ordered Mg0.25Hg0.75Se0.25S0.75 [#25] by r2SCAN+rVV10 -> binding energy of a hydrogen-like donor 3.3 meV, orbital radius of a hydrogen-like donor 131.1 Å, static permittivity that screens a point charge 16.8
LaBiO2Se [I41/amd] by DFT-r2SCAN -> binding energy of a hydrogen-like donor 6.1 meV, orbital radius of a hydrogen-like donor 20.6 Å, static permittivity that screens a point charge 56.9
Ga2N3Tl [#36] by DFT-r2SCAN -> binding energy of a hydrogen-like donor 5.4 meV, orbital radius of a hydrogen-like donor 89.4 Å, static permittivity that screens a point charge 14.9
GeO12Sr4Ti3 [#229] by DFT-r2SCAN -> binding energy of a hydrogen-like donor 1.4 meV, orbital radius of a hydrogen-like donor 34.9 Å, static permittivity that screens a point charge 146.2
Ge2Si [#138] by DFT-r2SCAN -> binding energy of a hydrogen-like donor 16.0 meV, orbital radius of a hydrogen-like donor 33.6 Å, static permittivity that screens a point charge 13.3
Hf3InO12Rb4Sb [#156] by DFT-r2SCAN -> binding energy of a hydrogen-like donor 61.8 meV, orbital radius of a hydrogen-like donor 8.4 Å, static permittivity that screens a point charge 13.5
GaHgInP4Sn [#82] by r2SCAN+rVV10 -> binding energy of a hydrogen-like donor 4.1 meV, orbital radius of a hydrogen-like donor 119.5 Å, static permittivity that screens a point charge 14.7
Pb6Ra3Se7Te2 [#162] by r2SCAN+rVV10 -> binding energy of a hydrogen-like donor 0.8 meV, orbital radius of a hydrogen-like donor 129.6 Å, static permittivity that screens a point charge 73.8
ordered Mg0.5Hg0.5SnP2 [#82] by r2SCAN+rVV10 -> binding energy of a hydrogen-like donor 6.8 meV, orbital radius of a hydrogen-like donor 77.1 Å, static permittivity that screens a point charge 13.8
ordered Cd0.5Zn0.5In2Se2S2 [#6] by r2SCAN+rVV10 -> binding energy of a hydrogen-like donor 18.5 meV, orbital radius of a hydrogen-like donor 35.7 Å, static permittivity that screens a point charge 10.9
Ba2S4Sn [#14] by r2SCAN+rVV10 -> binding energy of a hydrogen-like donor 57.5 meV, orbital radius of a hydrogen-like donor 10.4 Å, static permittivity that screens a point charge 12.5
AsLiSr [#194] by r2SCAN+rVV10 -> binding energy of a hydrogen-like donor 27.7 meV, orbital radius of a hydrogen-like donor 13.5 Å, static permittivity that screens a point charge 18.5
CdS3Sr2 [#10] by r2SCAN+rVV10 -> binding energy of a hydrogen-like donor 55.1 meV, orbital radius of a hydrogen-like donor 13.0 Å, static permittivity that screens a point charge 10.1
β-AsBiO4 by DFT-r2SCAN -> binding energy of a hydrogen-like donor 11.6 meV, orbital radius of a hydrogen-like donor 18.6 Å, static permittivity that screens a point charge 32.7
Cu3Ga5Sb2S6 [I-43m] by DFT-r2SCAN -> binding energy of a hydrogen-like donor 30.7 meV, orbital radius of a hydrogen-like donor 20.2 Å, static permittivity that screens a point charge 11.6
BaHfSe3 [#62] by r2SCAN+rVV10 -> binding energy of a hydrogen-like donor 1.8 meV, orbital radius of a hydrogen-like donor 75.5 Å, static permittivity that screens a point charge 54.6
Mg2Cd3TeS4 [I-4m2] by r2SCAN+rVV10 -> binding energy of a hydrogen-like donor 41.7 meV, orbital radius of a hydrogen-like donor 20.9 Å, static permittivity that screens a point charge 8.3
Y2HfS5 [Pnma] by r2SCAN+rVV10 -> binding energy of a hydrogen-like donor 37.6 meV, orbital radius of a hydrogen-like donor 10.9 Å, static permittivity that screens a point charge 17.5
As6GaIn5Te6Zn6 [#6] by r2SCAN+rVV10 -> binding energy of a hydrogen-like donor 5.5 meV, orbital radius of a hydrogen-like donor 104.0 Å, static permittivity that screens a point charge 12.7
BaNbO6RbZr [#216] by DFT (LDA) -> binding energy of a hydrogen-like donor 1.3 meV, orbital radius of a hydrogen-like donor 50.6 Å, static permittivity that screens a point charge 103.7
CdTe [#205] by r2SCAN+rVV10 -> binding energy of a hydrogen-like donor 4.0 meV, orbital radius of a hydrogen-like donor 123.8 Å, static permittivity that screens a point charge 14.5
ordered Mg0.25Hg0.5Cd0.25Ge0.5Si0.5P2 [#81] by DFT-r2SCAN -> binding energy of a hydrogen-like donor 15.4 meV, orbital radius of a hydrogen-like donor 32.9 Å, static permittivity that screens a point charge 14.0
BaCaMgTe3 [Cmcm] by r2SCAN+rVV10 -> binding energy of a hydrogen-like donor 55.2 meV, orbital radius of a hydrogen-like donor 11.3 Å, static permittivity that screens a point charge 11.9
CuLiLu2Se4 [#6] by r2SCAN+rVV10 -> binding energy of a hydrogen-like donor 66.2 meV, orbital radius of a hydrogen-like donor 8.5 Å, static permittivity that screens a point charge 13.0
alpha′-Ga2S3 [#9] by DFT-r2SCAN -> binding energy of a hydrogen-like donor 52.6 meV, orbital radius of a hydrogen-like donor 15.0 Å, static permittivity that screens a point charge 9.2
Ca2O4Sn [#55] by DFT-r2SCAN -> binding energy of a hydrogen-like donor 52.9 meV, orbital radius of a hydrogen-like donor 11.6 Å, static permittivity that screens a point charge 11.6
Cs2AgI3 [Pnma] by r2SCAN+rVV10 -> binding energy of a hydrogen-like donor 215.31 meV, orbital radius of a hydrogen-like donor 6.7 Å, static permittivity that screens a point charge 5.4
defect chalcopyrite Ga2HgS4 by DFT-r2SCAN -> binding energy of a hydrogen-like donor 26.4 meV, orbital radius of a hydrogen-like donor 24.3 Å, static permittivity that screens a point charge 11.2
ordered Mg0.25Hg0.75S [#121] by DFT-r2SCAN -> binding energy of a hydrogen-like donor 5.6 meV, orbital radius of a hydrogen-like donor 76.3 Å, static permittivity that screens a point charge 16.8
Ga2O5Zn2 [#160] by DFT-r2SCAN -> binding energy of a hydrogen-like donor 24.8 meV, orbital radius of a hydrogen-like donor 23.2 Å, static permittivity that screens a point charge 12.4
In3O6Sc [#146] by DFT-r2SCAN -> binding energy of a hydrogen-like donor 26.2 meV, orbital radius of a hydrogen-like donor 20.1 Å, static permittivity that screens a point charge 13.6
rock-salt BaO [Fm-3m] by DFT-r2SCAN -> binding energy of a hydrogen-like donor 3.7 meV, orbital radius of a hydrogen-like donor 33.2 Å, static permittivity that screens a point charge 59.3